Calculated properties

the reaction AlBr2Cl* → AlBrCl* + Br* on Al-terminated Al3Ta(110) by rev-vdW-DF2 -> Al-Br distance in the transition state (breaking bond) 4.97 Å, magnitude of the transition state's imaginary frequency (rigid slab) 16 cm-1, net Bader charge on the adsorbate in the transition state -1.18 e, zero-point correction to the forward barrier -0.01 eV